Simulation summary

Crystal	Symmetry	Case	Theory	Average Fermi velocity [×10⁵ m/s]
C11b PdZr2	-	r2SCAN structure	PBEsol	5.16
AgBa	Pnma, no. 62	r2SCAN structure, axes b < c < a	HSE06	4.53
Pd2LaAs2	I4/mmm, no. 139	r2SCAN structure	r²SCAN+SOC	6.53
Ga3Ta5	I4/mcm, no. 140	r2SCAN structure	HSE06	3.87
Ni2SrAs2	I4/mmm, no. 139	r2SCAN structure	r2SCAN	4.90
TaSnS2	P63/mmc, no. 194	r2SCAN structure	HSE06	10.7
ZrOsGe	P-62m	r2SCAN structure	PBEsol	4.97
Cu4CsSe3	P4/mmm, no. 123	r2SCAN structure	HSE06	3.91